Al(110) + 2.2 S/nm² (adsorbed on the bare surface), 0.90 nm^2 surface supercell / r2SCAN+rVV10 (remark: from a provisional projection) / ⟨ICOHP⟩ of intact Al–Al back bonds, before modification, surface Al sites taking up 1 added S -2.03 eV / final-state average ICOHP of the unbroken back bonds to Al of surface Al atoms having 1 added S neighbours -1.79 eV
surface of amorphous Al2O3, initially clean, with HF adsorbed at an areal density of 0.9 nm⁻², 1.11 nm^2 surface supercell / r2SCAN+rVV10 (remark: a rebuilt layer, which a real surface needn't reach; from a provisional projection; one patch of a glass that a learned potential made) / initial-state average ICOHP of the back bonds to Al left unbroken, for surface O that gains 1 added H neighbors -7.38 eV / post-modification mean ICOHP of surviving back bonds to Al at surface O bonded to 1 added H -5.23 eV
AlN(10-10), with one NH2 on each top Al and one H on each top N, after adsorbing 8.6 HF per nm², 0.93 nm^2 surface supercell / r2SCAN+rVV10 (remark: a rebuilt layer, which a real surface needn't reach; from a provisional projection) / initial-state average ICOHP of the back bonds to Al left unbroken, for surface N that gains 1 added H neighbors -5.67 eV / post-modification mean ICOHP of surviving back bonds to Al at surface N bonded to 1 added H -5.54 eV